Calculated properties

r2SCAN+rVV10 run on F9N2Rb3 (P321) finished: bulk modulus K = 8 GPa
r2SCAN run on AgBa2Rh (P21/m) finished: average interband ε₂ between 800 and 2500 nm = 24
r2SCAN+rVV10 run on C30H22N8O2 (P-1) finished: C 2p PDOS per atom integrated over occupied states = 2.7, C 2p-band center vs. VBM (occupied states) = -4.97 eV, H 1s PDOS per atom integrated over occupied states = 0.6, H 1s-band center vs. VBM (occupied states) = -5.77 eV, O 2p PDOS per atom integrated over occupied states = 5.1, O 2p-band center vs. VBM (occupied states) = -2.98 eV
r2SCAN run on Ga3Mg8Sn2 (Cmmm) finished: ρλ along the worst axis = 46.3 ×10⁻¹⁶ Ω m²
r2SCAN run on Zn3Ga6Sn (Cmc21) finished: density of states at the Fermi level with spin-orbit coupling = 0.33 per eV per atom
r2SCAN+U run on cubic CaMn7O12 finished: ωp = 2.79 eV, rms electron group velocity at EF = 4.94 ×10⁵ m/s, figure of merit ρ0λ = 31.6 ×10⁻¹⁶ Ω m², spin polarization P of the electric current = 100 %
HSE06 run on K4Nb3O12Pa (Im-3m) finished: computed band gap with SOC = 3.39 eV
r2SCAN+U run on MgCrSF5 (P1) finished: formation energy = -2.71 eV per atom
r2SCAN+rVV10 run on C10H20N2O8 (Pc) finished: average volume per atom = 7.8 Å3/atom
GW (G0W0@r2SCAN) run on MoSe6Te2W3 (P-6m2) finished: computed bandgap = 1.10 eV
r2SCAN+rVV10 run on La6RuSe5 (C2/m) finished: bulk modulus −V(∂P/∂V) = 54.2 GPa
r2SCAN run on Ag3Au2Zn4 (C2/m) finished: partial DOS of Ag 4d states at EF per eV and Ag atom = 0.038, partial DOS of Au 5d states at EF per eV and Au atom = 0.057, partial DOS of Zn 3d states at EF per eV and Zn atom = 0.005
r2SCAN run on Au2HfPd (Pmmn) finished: average interband ε₂ between 800 and 2500 nm = 24
r2SCAN+rVV10 run on AuCaTe3Y (Pnma) finished: electron band mass = 0.53 m_e
r2SCAN+rVV10 run on Tl3Ce3PaS8 (R-3m) finished: main component Vzz of the EFG tensor at Tl = -6.17 ×10²¹ V/m², EFG asymmetry (Tl) = 0.22
r2SCAN run on O4RbSiY (P21/m) finished: effective mass of electrons along the crystallographic b axis = 0.47 m_e, electron effective mass at 6° from [10−1] = 0.53 m_e, me* (23° from a*) = 0.59 m_e
r2SCAN run on GeRu2Ti (P4/mmm) finished: Ru 4d PDOS per atom integrated over occupied states = 7.5, Ru 4d-band center vs. EF (occupied states) = -3.24 eV, Ti 3d PDOS per atom integrated over occupied states = 2.8, Ti 3d-band center vs. EF (occupied states) = -3.25 eV, Ge 4s PDOS per atom integrated over occupied states = 1.3, Ge 4s-band center vs. EF (occupied states) = -10.54 eV
r2SCAN shifted to the HSE06 gap run on Cu2HgS2Se2Si (Fmm2) finished: static refractive index n(0) = 2.86, high-frequency dielectric constant = 8.15, index of refraction at 589 nm = 3.13, optical anisotropy Δn in the long-wavelength limit = 0.187, birefringence (λ = 589 nm) = 0.258, direct-transition absorption onset at α = 1 × 10⁴ cm⁻¹ = 1.37 eV
r2SCAN shifted to the HSE06 gap run on BaZnTi2O6 (C2/c) finished: direct-transition absorption onset at α = 1 × 10⁴ cm⁻¹ = 5.02 eV, computed onset–gap separation (E_onset − E_gap) = 0.14 eV, direct-transition absorption onset at α = 10 × 10⁴ cm⁻¹ = 5.41 eV, direct-transition absorption coefficient α(589 nm) = 0.00 per μm, η_max of an ideal 0.5 μm thick solar cell (direct transitions only) = 0.0 %
r2SCAN+U run on MgO6PaPu (P-31c) finished: net magnetization = 0.33 μB/atom
r2SCAN+rVV10 run on TlCm5Se8 (I-4) finished: mean Bader effective charge QB of Tl = 0.50 e, average Bader charge of Cm = 1.76 e, mean Bader effective charge QB of Se = -1.16 e
r2SCAN run on Ag2HfTi (P4mm) finished: Hf 5d PDOS per atom integrated over occupied states = 3.2, Hf 5d-band center vs. EF (occupied states) = -1.78 eV, Ti 3d PDOS per atom integrated over occupied states = 2.9, Ti 3d-band center vs. EF (occupied states) = -1.29 eV, Ag 4d PDOS per atom integrated over occupied states = 9.7, Ag 4d-band center vs. EF (occupied states) = -5.39 eV
r2SCAN run on IrPS (Pca21) finished: electron mass parallel to the c-axis = 0.56 m_e, electron effective mass me* along the a direction = 0.64 m_e, effective mass of electrons along the crystallographic b axis = 0.69 m_e
HSE06 run on YPS (P4/nmm) finished: computed bandgap = 0.00 eV